How well do first-principles methods describe α-Al2O3?

C13
- calculated, HSE06: 122 GPa
- calculated, PBE0: 122 GPa
- calculated, r²SCAN: 120 GPa
- calculated, LDA: 127 GPa
- calculated, RPBE: 97.7 GPa
- calculated, rev-vdW-DF2: 113 GPa
- calculated, MACE-MPA-0 (machine-learned potential): 112.4 GPa
- calculated, SevenNet-l3i5 (machine-learned potential): 108.3 GPa
- calculated, PBE: 107 GPa
- calculated, AM05: 115 GPa
- calculated, PBEsol: 117 GPa
- calculated, LAK: 118 GPa
- calculated, revTPSS: 116 GPa
- calculated, vdW-DF2: 94.8 GPa
- experiment: 116 GPa (corundum, 298 K)
- experiment: 111 GPa (corundum, single crystal, 293 K, ultrasonic)
- experiment: 110.9 GPa (sapphire, single crystal, 298 K, resonance)
- experiment: 114.7 GPa (sapphire, single crystal, 298 K, pulse-echo and cw resonance)

Thermal expansion at 300 K
- calculated, a learned potential, quasi-harmonic to first order, on a structure that the potential relaxed and DFT didn't: 5.3 10⁻⁶/K
- calculated, fully quasi-harmonic phonons in HSE06 (with r2SCAN's k-mesh correction): 5.7 10⁻⁶/K
- calculated, r2SCAN, quasi-harmonic to first order: 5.6 10⁻⁶/K
- calculated, first-order quasi-harmonic phonons in HSE06 (with r2SCAN's k-mesh correction): 5.6 10⁻⁶/K
- calculated, r²SCAN: 5.7 10⁻⁶/K
- experiment: 8.5 10⁻⁶/K (alpha, polycrystal)
- experiment: 6.7 10⁻⁶/K (alumina substrate)
- experiment: 9 10⁻⁶/K (hexagonal)

Longitudinal speed of sound
- calculated, vdW-DF2: 10.4 km/s
- calculated, PBE: 10.5 km/s
- calculated, optB86b-vdW: 10.7 km/s
- calculated, r²SCAN: 10.9 km/s
- calculated, LAK: 11.1 km/s
- calculated, SevenNet-l3i5 (machine-learned potential): 10.39 km/s
- calculated, PBEsol: 10.6 km/s
- calculated, LDA: 10.8 km/s
- calculated, vdW-DF-cx: 10.7 km/s
- calculated, MACE-MPA-0 (machine-learned potential): 10.46 km/s
- calculated, r2SCAN+D4: 11 km/s
- calculated, MS2: 10.9 km/s
- calculated, RPBE: 10.3 km/s
- calculated, revTPSS: 10.7 km/s
- experiment: 10.845 km/s (corundum, polycrystal, 298 K, ultrasonic interferometry)
- experiment: 10.85 km/s (α-corundum structure, polycrystal, bulk density 3.972 g/cm3)
- experiment: 11.1 km/s (sapphire, single crystal)

Shear modulus
- calculated, r2SCAN+D4: 168 GPa
- calculated, revPBE: 140 GPa
- calculated, vdW-DF2: 138 GPa
- calculated, LDA: 163 GPa
- calculated, PBE0: 164 GPa
- calculated, RPBE: 139 GPa
- calculated, PBEsol: 153 GPa
- calculated, r2SCAN+D3: 169 GPa
- calculated, PBE: 145.7 GPa
- calculated, SCAN: 169 GPa
- calculated, PBEsol+D3(BJ): 158.6 GPa
- calculated, r²SCAN: 165 GPa
- calculated, HSE06: 164 GPa
- calculated, vdW-DF3-opt2: 154 GPa
- experiment: 150 GPa (cutting-tool ceramic)
- experiment: 152 GPa (corundum, ceramic, 99.5% purity)

Lattice constant c
- calculated, r²SCAN: 12.99 Å
- calculated, AM05: 13.03 Å
- calculated, revPBE+D3: 13.03 Å
- calculated, r2SCAN+D3: 12.96 Å
- calculated, PBE0: 12.98 Å
- calculated, BLYP: 13.2 Å
- calculated, r2SCAN0: 12.91 Å
- calculated, revPBE: 13.2 Å
- calculated, rev-vdW-DF2: 13.06 Å
- calculated, HSE06: 12.98 Å
- calculated, PBEsol: 13.01 Å
- calculated, r2SCAN+rVV10: 12.97 Å
- calculated, LDA: 12.89 Å
- calculated, PBE: 13.12 Å
- experiment: 12.99 Å (sapphire)

Young's modulus
- calculated, PBEsol+D3(BJ): 390.6 GPa
- calculated, PET-MAD-S 1.6 (machine-learned potential): 386.7 GPa
- calculated, r2SCAN+D3: 416 GPa
- calculated, HSE06+D3: 426 GPa
- calculated, PBE0: 405 GPa
- calculated, r²SCAN: 407 GPa
- calculated, PBE: 360.9 GPa
- calculated, MS2: 404 GPa
- calculated, LDA: 404 GPa
- calculated, BLYP: 347 GPa
- calculated, HSE06: 406 GPa
- calculated, RPBE: 343 GPa
- calculated, PBEsol: 379 GPa
- calculated, revPBE+D3: 381 GPa
- experiment: 380 GPa (α)
- experiment: 370 GPa (ceramic, sintered)